DFT results

FeCo4ZnO8 (R3m) by DFT (PBEsol) → net magnetic moment μ 0.29 μB per atom
NbMn (Cmmm) by DFT (PBEsol) → net magnetic moment μ 0.26 μB per atom
V3Al3Bi2Sb (C2) by TPSS → net magnetic moment μ 0.26 μB per atom
(10-10) NiFe surface (R-3m), 3.6 Å film by DFT (PBEsol) → net magnetic moment μ 1.82 μB per atom
SrCo2As2 (I4/mmm) by AM05 → net magnetic moment μ 0.19 μB per atom
FeSc2S4 (Fd-3m) by DFT (PBE) → net magnetic moment μ 0.57 μB per atom
NiCu2, (111) film, about 13 Å thick, with Ta for the outermost Cu by RPBE → net magnetic moment μ 0.16 μB per atom
Cs4MnCoS4 (I222) by PBEsol+U → net magnetic moment μ 0.80 μB per atom
ThFe2CSi (Cmcm), (100) surface, 5.8 Å film by DFT (PBEsol) → net magnetic moment μ 0.26 μB per atom
(0001) Fe3Ni2 surface (R-3m), 4.1 Å film by DFT (PBE) → net magnetic moment μ 2.00 μB per atom
Cu2Sb-type diiron arsenide by r2SCAN+rVV10 → net magnetic moment μ 1.71 μB per atom
NiTiCl6 (R3), 2D form, 1 layer by DFT (PBEsol) → net magnetic moment μ 0.25 μB per atom